DFT results

Task: estimate the r²SCAN result for tetragonal Ca₃STe₂ in No. 139 (cell parameters taken from Sr₃STe₂).
Answer: calculated min. direct gap 2.533 eV

Task: estimate the r²SCAN result for rhombohedral ordered Sr₀.₅Ca₁.₅Mg₃Ga in No. 160.
Answer: electronic DOS in a window of about ±0.4 eV centered on the Fermi energy 0.580 states/eV per atom, max. Γ phonon freq. (computed cell) 303.2 cm^-1 and mixing energy relative to Ca₂Mg₃Ga and Sr₂Mg₃Ga in the R-3m structure 3.189 meV per atom

Task: estimate the r2SCAN+rVV10 result for L12 CrPd3 in Pm-3m (remark: not the ground state).
Answer: electronic DOS in a window of about ±0.2 eV centered on the Fermi energy 1.341 states/eV per atom, average electron speed at the Fermi level 2.770 10⁵ m/s, spin polarization around the Fermi energy 50.40 % and maximum site-projected spin moment 3.401 μ_B

Q: What does GGA-PBEsol give for Zn3PBrI2 in Pm?
A: The K0 is 28 GPa.

Q: What does PET-OMat-S (machine-learned potential) give for monoclinic LaAu₂Sn₂ in No. 11?
A: The formation energy per atom is -0.65 eV/atom.

Task: estimate the r2SCAN-L result for tetragonal Nb₃Pd₂ in No. 139 (+3% equibiaxial strain in (001)).
Answer: electronic DOS in a window of about ±0.2 eV centered on the Fermi energy 0.917 states/eV per atom

Q: What does r²SCAN give for monoclinic ordered Mg₀.₄Cd₀.₂Hg₀.₂Zn₀.₂Te in No. 8?
A: The volume per atom is 33.3 Å3/atom.

Q: What does HSE give for tetragonal LaPdZnGe₂ in No. 119 (-1% equibiaxial strain in (110))?
A: The electronic DOS in a window of about ±0.2 eV centered on the Fermi energy is 0.188 states/eV per atom, the strain-induced change in total energy is 2.203 meV per atom and the avg. in-plane stress (+ = tension) is -1.786 GPa.

Q: What does LDA give for triclinic AuN₂Te in No. 2?
A: The average electron effective mass is 0.73 mₑ.

Task: estimate the HSE result for triclinic TiAgCl₆ in No. 2 (remark: doubtful: it relaxed to a cell whose proportions differ from the given one's by over 8%).
Answer: formation energy per atom -1.14 eV/atom

Q: What does LDA give for Zn2SeTe in P3m1 (remark: without LO-TO splitting)?
A: The maximum zone-center phonon frequency (no LO-TO splitting) is 242 cm^-1.

Q: What does r2SCAN+D3(BJ) give for HfZrSe2Te2 in Cm (+3% biaxial strain in the (100) plane, other dimensions held)?
A: The strain-induced change in total energy is 17.00 meV per atom and the avg. in-plane stress (+ = tension) is 3.143 GPa.

Q: What does r2SCAN+rVV10 give for In2Br4ICl in Cm (remark: doubtful)?
A: The average electron effective mass is 0.93 mₑ.

Task: estimate the vdW-DF-cx result for hexagonal KIrS₂ in No. 194.
Answer: calculated min. direct gap 1.263 eV

Task: estimate the HSE result for tetragonal ordered Na₂.₅Li₀.₅Sb in No. 123.
Answer: volume per atom 25.3 Å3/atom

Task: estimate the GGA-PBEsol result for monoclinic ordered Sr₂SnSi₀.₅Ge₁.₅ in No. 8.
Answer: formation energy per atom -0.58 eV/atom

Q: What does r2SCAN+D3(BJ) give for orthorhombic TeSe₃O₈ in No. 40 (remark: without LO-TO splitting)?
A: The maximum zone-center phonon frequency (no LO-TO splitting) is 911 cm^-1.

Q: What does GGA-PBEsol give for rhombohedral barium bismuthate (under +1.12% shear between [1-100] and [0001]) (remark: doubtful: the cells may differ in a second way, such as a distortion that only some of them made, so their differences needn't come from the stated change)?
A: The strain-induced change in total energy is -0.911 meV per atom and the τ_shear is 0.183 GPa.

Task: estimate the SCAN+rVV10 result for cubic Ca₄Pt in No. 221.
Answer: formation energy per atom -0.51 eV/atom

Task: estimate the r2SCAN+D3(BJ) result for rhombohedral ordered Ba₀.₈Ca₀.₂Te in No. 166.
Answer: formation energy per atom -2.07 eV/atom

Q: What does PET-OMat-S (machine-learned potential) give for tetragonal V₅Co in No. 123?
A: The elastic stiffness constant C44 is 32.22 GPa, the isotropic Poisson ratio (VRH) is 0.394, the polycrystalline longitudinal sound velocity is 5.923 km s⁻¹, the shear sound speed (polycrystalline) is 2.482 km s⁻¹ and the Debye temperature from elastic constants is 356.6 K.

Task: estimate the MACE-MPA-0 (machine-learned potential) result for rhombohedral Ga₇As₄Sb₃ in No. 160 (under 8 GPa pressure) (remark: without LO-TO splitting).
Answer: maximum zone-center phonon frequency (no LO-TO splitting) 280 cm^-1

Task: estimate the HISS result for ε-Cu₃Sn in No. 59.
Answer: electronic DOS in a window of about ±0.2 eV centered on the Fermi energy 0.185 states/eV per atom

Q: What does PET-OMat-S (machine-learned potential) give for rhombohedral BaPt in No. 166?
A: The lowest zone-centre optic mode frequency (negative when imaginary) is 50.70 cm^-1.

Q: What does r2SCAN+rVV10 give for trigonal Sn₃SSe₅ in No. 156?
A: The volume per atom is 25.8 Å3/atom.

Q: What does OFR2 give for rhombohedral SbGaSSe₂ in No. 160?
A: The calculated Eg is 0.66 eV.

Task: estimate the GGA-PBEsol result for Ru5Ge in P2/m (remark: doubtful: it relaxed to a cell whose proportions differ from the given one's by over 8%).
Answer: lowest zone-centre optic mode frequency (negative when imaginary) 62.43 cm^-1

Q: What does r²SCAN give for SnCaF4 in P4/mmm?
A: The formation energy per atom is -3.27 eV/atom.

Task: estimate the HSE result for rhombohedral Ca₂Ir₃Si in No. 166.
Answer: calculated Eg 0.00 eV

Task: estimate the r²SCAN result for MoSi2-type Au₂Al (uniaxial strain ε = +0.8% along [110]).
Answer: average transverse strain -0.274 %

Q: What does SG4 give for tetragonal CaLu₂SbN in No. 123?
A: The electronic DOS in a window of about ±0.2 eV centered on the Fermi energy is 0.741 states/eV per atom.

Q: What does LDA (VWN) give for hexagonal ScTaB₄ in No. 191?
A: The electronic DOS in a window of about ±0.2 eV centered on the Fermi energy is 0.152 states/eV per atom.